{"formula": "Ti2AlAg2S6", "sg": "C2/m, #12", "xc": "r2SCAN", "hole effective mass along the b axis [m0]": 1.1, "hole mass 14° off the a-axis [m0]": 13, "mh* (14° from c*) [m0]": 30}
{"formula": "LaSe2", "sg": "P2_1/c, #14", "xc": "r2SCAN+rVV10", "c-axis hole mass mh,c [m0]": 0.13, "hole effective mass along the b axis [m0]": 0.22, "hole effective mass along the a axis [m0]": 19}
{"formula": "orthorhombic InLiSe2", "xc": "r2SCAN+rVV10", "hole effective mass along the a axis [m0]": 0.98, "c-axis hole mass mh,c [m0]": 1.5, "hole effective mass along the b axis [m0]": 1.7}
{"formula": "C11H8N2", "sg": "P-1, #2", "xc": "r2SCAN+rVV10", "hole effective mass at 7° from [111] [m0]": 5.7, "hole effective mass at 20° from [1−11] [m0]": 9.4, "hole effective mass at 22° from [10−1] [m0]": 17}
{"formula": "Sc2K2P2O", "sg": "I4/mmm, #139", "xc": "r2SCAN", "in-plane (ab) hole effective mass [m0]": 1.4, "c-axis hole mass mh,c [m0]": 0.66}
{"formula": "NaBaSbSe3", "sg": "P21/c", "xc": "r2SCAN+rVV10", "hole mass 5° off the a-axis [m0]": 1.8, "hole effective mass along the b axis [m0]": 2.1, "mh* (5° from c*) [m0]": 2.9}
{"formula": "ScOF", "sg": "Pbca, #61", "xc": "r2SCAN", "hole effective mass along the a axis [m0]": 0.96, "c-axis hole mass mh,c [m0]": 8.3, "hole effective mass along the b axis [m0]": 11}
{"formula": "C6H12CuN4OS2", "sg": "Cc, #9", "xc": "r2SCAN+rVV10", "hole eff. mass (4° from c) [m0]": 18, "hole effective mass mh* at 4° from the (100) normal [m0]": 28, "hole effective mass along the b axis [m0]": 36}
{"formula": "SnCdAg2Se2S2", "sg": "C2, #5", "xc": "r2SCAN+rVV10", "hole eff. mass (9° from c) [m0]": 0.77, "hole effective mass along the b axis [m0]": 0.84, "hole effective mass mh* at 9° from the (100) normal [m0]": 0.87}
{"formula": "CrRb4S4", "sg": "P4_2/nmc, #137", "xc": "r2SCAN+rVV10", "in-plane (ab) hole effective mass [m0]": 3.6, "c-axis hole mass mh,c [m0]": 6.6}
{"formula": "SnCrInCl6", "sg": "P312, #149", "xc": "r2SCAN+U+rVV10", "in-plane (ab) hole effective mass [m0]": 1.4, "c-axis hole mass mh,c [m0]": 3.4}
{"formula": "InBaSb", "sg": "P3m1, #156", "xc": "r2SCAN+rVV10", "in-plane (ab) hole effective mass [m0]": 0.22, "c-axis hole mass mh,c [m0]": 0.47}
{"formula": "ordered Mg0.5Hg0.5Te", "sg": "R3m, #160", "xc": "r2SCAN+rVV10", "in-plane (ab) hole effective mass [m0]": 0.40, "c-axis hole mass mh,c [m0]": 2.3}
{"formula": "Nd4Na5Si4O16F", "sg": "I-4, #82", "xc": "r2SCAN", "in-plane (ab) hole effective mass [m0]": 24, "c-axis hole mass mh,c [m0]": 6.1}
{"formula": "Cu2SrO3", "sg": "Cmmm, #65", "xc": "r2SCAN", "hole effective mass along the a axis [m0]": 0.63, "hole effective mass along the b axis [m0]": 1.4}
{"formula": "ordered Mg0.75Zn0.25Cl2", "sg": "R-3m, #166", "xc": "r2SCAN+rVV10", "in-plane (ab) hole effective mass [m0]": 3.8, "c-axis hole mass mh,c [m0]": 2.9}
{"formula": "Sr2CuTeO6", "sg": "I4/m", "xc": "r2SCAN", "in-plane (ab) hole effective mass [m0]": 2.2, "c-axis hole mass mh,c [m0]": 1.0}
{"formula": "VAl2KO6", "sg": "C2/c, #15", "xc": "r2SCAN", "mh* (2° from c*) [m0]": 8.2, "hole mass 2° off the a-axis [m0]": 12, "hole effective mass along the b axis [m0]": 33}
{"formula": "C5H8F4N2O", "sg": "C2/c, #15", "xc": "r2SCAN+rVV10", "hole eff. mass (4° from c) [m0]": 15, "hole effective mass along the b axis [m0]": 15, "hole effective mass mh* at 4° from the (100) normal [m0]": 18}
{"formula": "CsKCu2I4", "sg": "I222", "xc": "r2SCAN+rVV10", "c-axis hole mass mh,c [m0]": 5.1, "hole effective mass along the b axis [m0]": 7.7, "hole effective mass along the a axis [m0]": 10}
{"formula": "AlCaSr2O4F", "sg": "Fmmm, #69", "xc": "r2SCAN", "c-axis hole mass mh,c [m0]": 1.5, "hole effective mass along the a axis [m0]": 2.2, "hole effective mass along the b axis [m0]": 3.6}
{"formula": "Dy6SeO12", "sg": "R-3, #148", "xc": "r2SCAN", "in-plane (ab) hole effective mass [m0]": 2.9, "c-axis hole mass mh,c [m0]": 8.1}
{"formula": "PuPaCd2O8", "sg": "Cmmm, #65", "xc": "r2SCAN", "hole effective mass along the a axis [m0]": 0.78, "c-axis hole mass mh,c [m0]": 5.8, "hole effective mass along the b axis [m0]": 29}
{"formula": "C16H13BrOS", "sg": "Cc, #9", "xc": "r2SCAN+rVV10", "hole effective mass along the b axis [m0]": 2.6, "c-axis hole mass mh,c [m0]": 8.3}
{"formula": "PdKAsS4", "sg": "I4/mcm, #140", "xc": "r2SCAN+rVV10", "in-plane (ab) hole effective mass [m0]": 2.6, "c-axis hole mass mh,c [m0]": 1.5}
{"formula": "Li2LaNpO6", "sg": "R-3", "xc": "r2SCAN", "in-plane (ab) hole effective mass [m0]": 3.1, "c-axis hole mass mh,c [m0]": 5.5}
{"formula": "RbIrCl6", "sg": "R-3m", "xc": "r2SCAN+rVV10", "in-plane (ab) hole effective mass [m0]": 42, "c-axis hole mass mh,c [m0]": 24}
{"formula": "VHSeS", "sg": "R3m, #160", "xc": "r2SCAN+rVV10", "in-plane (ab) hole effective mass [m0]": 1.7, "c-axis hole mass mh,c [m0]": 0.95}
{"formula": "MgAgF6", "sg": "P-1, #2", "xc": "r2SCAN", "mh* along [01−1] [m0]": 12}
{"formula": "NH4La(SO4)2", "sg": "P21/m", "xc": "r2SCAN", "hole effective mass at 22° from [101] [m0]": 8.9, "hole effective mass along the b axis [m0]": 12, "hole effective mass at 7° from [10−1] [m0]": 16}
{"formula": "Mo3P4O16", "sg": "P2_1/c, #14", "xc": "r2SCAN+U", "hole effective mass at 12° from [10−1] [m0]": 5.0, "hole effective mass along the b axis [m0]": 6.3, "hole effective mass at 23° from [101] [m0]": 17}
{"formula": "KSb2(PO4)(SO4)2", "sg": "P-1", "xc": "r2SCAN", "hole effective mass at 6° from [1−11] [m0]": 2.5, "hole effective mass at 14° from [110] [m0]": 8.9, "hole effective mass at 21° from [1−1−1] [m0]": 11}